Calculated properties

We ran hybrid DFT (HSE06) on an N vacancy with added Cl near the interface of Al2O3 on Al0.25Ga0.75N(0001) (1.5 Å into the Al0.25Ga0.75N from interface 1, the Ga face, (0001), of Al0.25Ga0.75N against Al2O3) (remark: one site in one model; not checked against measurements) and found that its binding energy E_b referenced to an isolated Cl atom, positive for a bound state, with the defect charge unchanged at 0 is 1.15 eV.

We ran hybrid DFT (HSE06) on an As dangling bond (backed by one As, one Ga and one In) with added Cl near the interface of Al2O3 on As-terminated In0.5Ga0.5As(001) (1.3 Å into the In0.5Ga0.5As from interface 2, the lower As-terminated (001) face of In0.5Ga0.5As against Al2O3) (remark: one site in one model; the site was built around H, so may be tight; a lower structure may be missing; the passivant also bonds to other atoms; a nearby site is lower; a lower state of another sort isn't counted; not checked against measurements) and found that its binding energy E_b referenced to an isolated Cl atom, positive for a bound state, with the defect charge unchanged at 0 is 2.57 eV.

We ran DFT (r2SCAN) on a Si dangling bond with three O back-bonds plus an added Cl atom near the interface between SiO₂ and Si(001), model 2 (2.6 Å into the a-SiO₂ from interface 1) (remark: one site in one model; the site was built around H, so may be tight; a lower structure may be missing; not checked against measurements) and found that its binding energy E_b referenced to an isolated Cl atom, positive for a bound state, with the defect charge unchanged at 0 is 4.62 eV, its Cl binding energy with respect to the isolated atom, Fermi energy at the valence-band edge of Si (positive if binding is favourable) is 4.62 eV, its E_b vs. free Cl atom (E_F at Si midgap, positive if bound) is 4.62 eV and its binding energy relative to an isolated Cl atom with the Fermi level at the Si conduction band minimum (positive = bound) is 4.62 eV.

When a complex of chlorine with a Ge dangling bond (back-bonded to 2 Ge + 1 O) in the near-interface region of GeO₂ on Ge(001) (at a depth of 0.8 Å in the Ge from interface 1) is calculated with HISS (remark: one site in one model; the site was built around H, so may be tight; a lower structure may be missing; not checked against measurements), the binding energy E_b referenced to an isolated Cl atom, positive for a bound state, with the defect charge unchanged at 0 is 2.72 eV, the Cl binding energy with respect to the isolated atom, Fermi energy at the valence-band edge of Ge (positive if binding is favourable) is 2.65 eV, the E_b vs. free Cl atom (E_F at Ge midgap, positive if bound) is 2.72 eV and the binding energy relative to an isolated Cl atom with the Fermi level at the Ge conduction band minimum (positive = bound) is 2.31 eV.

We ran DFT (r2SCAN) on a Si dangling bond (backed by two Si and one Ge) with added Cl near the interface of SiO2 on Si0.5Ge0.5(001) strained to Si (0.8 Å into the Si0.5Ge0.5 from interface 2) (remark: one site in one model; the site was built around H, so may be tight; a lower structure may be missing; not checked against measurements) and found that its binding energy E_b referenced to an isolated Cl atom, positive for a bound state, with the defect charge unchanged at 0 is 3.45 eV, its binding energy with respect to free atomic chlorine (positive if favorable) for a Fermi level at the Si₀.₅Ge₀.₅ valence band edge is 3.45 eV, its binding energy relative to an isolated Cl atom with the Fermi level at midgap of Si₀.₅Ge₀.₅ (positive = bound) is 3.44 eV and its energy gain on capture of a neutral Cl atom from vacuum (Fermi level at the Si₀.₅Ge₀.₅ conduction-band minimum, positive if exothermic) is 3.23 eV.

We ran DFT (r2SCAN) on a Si dangling bond (backed by three Si, a centre of the Pb family) with added Cl near the interface of Si(001) surface covered with Si₂N₂O (at a depth of 0.9 Å in the Si from interface 1) (remark: one site in one model; the site was built around H, so may be tight; a lower structure may be missing; not checked against measurements) and found that its binding energy E_b referenced to an isolated Cl atom, positive for a bound state, with the defect charge unchanged at 0 is 2.78 eV, its Cl binding energy with respect to the isolated atom, Fermi energy at the valence-band edge of Si (positive if binding is favourable) is 2.78 eV, its E_b vs. free Cl atom (E_F at Si midgap, positive if bound) is 2.78 eV and its binding energy relative to an isolated Cl atom with the Fermi level at the Si conduction band minimum (positive = bound) is 2.78 eV.

We ran hybrid DFT (HSE06) on a regular C-C bond with added Cl near the interface of SiO2 on the polar faces of 4H-SiC (model 4) (1.1 Å into the 4H-SiC from interface 1, the Si face, (0001), of 4H-SiC against SiO2) (remark: one site in one model; the passivant doesn't stay bonded at the defect; its depth differs with its charge; not checked against measurements) and found that its binding energy E_b referenced to an isolated Cl atom, positive for a bound state, with the defect charge unchanged at -1 is 2.97 eV, its binding energy with respect to free atomic chlorine for a mid-gap Fermi level in 4H-SiC (positive means favourable) is 0.19 eV and its binding energy relative to an isolated Cl atom with the Fermi level at the conduction band minimum of 4H-SiC (positive = bound) is 1.75 eV.

When a Si dangling bond (backed by three Si, a centre of the Pb family) with added Cl near the interface of SiO₂ on biaxially strained Si₀.₇₅Ge₀.₂₅(110) (in-plane lattice constant of Si) (0.8 angstroms inside the Si₀.₇₅Ge₀.₂₅ from interface 2) is calculated with hybrid DFT (HSE06) (remark: one site in one model; the site was built around H, so may be tight; a lower structure may be missing; not checked against measurements), the binding energy E_b referenced to an isolated Cl atom, positive for a bound state, with the defect charge unchanged at 0 is 2.90 eV, the binding energy with respect to free atomic chlorine (positive if favorable) for a Fermi level at the Si₀.₇₅Ge₀.₂₅ valence band edge is 2.90 eV, the binding energy relative to an isolated Cl atom with the Fermi level at midgap of Si₀.₇₅Ge₀.₂₅ (positive = bound) is 2.90 eV and the energy gain on capture of a neutral Cl atom from vacuum (Fermi level at the Si₀.₇₅Ge₀.₂₅ conduction-band minimum, positive if exothermic) is 2.86 eV.